Calculated properties

Crystal  Space group  Functional  Formation energy from the elements [eV per atom]
orthorhombic Tb₂Ni₆ZnAl₈Si  Cmmm, no. 65  r²SCAN  -0.6
In3SnO6  Ia-3  r2SCAN+rVV10  -1.8
Ga2Al5P5S3  Pmc21  r2SCANh  -0.8
rhombohedral YAg₃S₂Cl₂  R-3m, no. 166  r²SCAN  -1.1
tetragonal AgCd₄O₄  I4/m, no. 87  GGA-PBEsol  -0.7
Mg2HfIr2Au  P4/mmm  GGA-PBEsol  -0.7
orthorhombic LiMgTaO₃  Imm2, no. 44  r2SCAN+rVV10  -2.5
monoclinic CeTiN₂  C2/m, no. 12  r²SCAN  -1.8
PtSiS  Pmn21  r2SCAN+rVV10  -0.8
orthorhombic ZnAlON  Pna2₁, no. 33  r2SCANh  -1.7
trigonal CuBe₃GaO₅  P3m1, no. 156  r²SCAN  -2.3
SnAs  R-3m  HSE  0.0
rhombohedral NiPtO₂  R-3m, no. 166  r²SCAN  -0.9
PdSe2  C2/c  HSE  -0.4
orthorhombic KHg₂NbMo₂Te₂Se₄  Cmcm, no. 63  r2SCAN+rVV10  -0.7
tetragonal AgTe₃  I4/mmm, no. 139  r²SCAN  0.0
Bi3SbS6  P21  r2SCAN+rVV10  -0.3
rhombohedral Sc₂PtAuSiSb  R3m, no. 160  r²SCAN  -1.0
tetragonal ordered MgGe₀.₅Si₀.₅As₂  I-4, no. 82  r2SCAN+rVV10  -0.4
Th2Te3  Pnma  r2SCAN+rVV10  -1.4
hexagonal YBeSi  P-6m2, no. 187  r²SCAN  -0.7
orthorhombic CdBe₃Te₄  Pmn2₁, no. 31  HSE  -0.5
orthorhombic Pb₂TiVO₆  Pmm2, no. 25  r2SCAN+U  -2.3
trigonal LaMg₂Bi₂  P-3m1, no. 164  r2SCAN+rVV10  -0.6